DFT results

With r²SCAN, we obtain for CoW2B2 (#71) a formation energy of -0.4 eV per atom.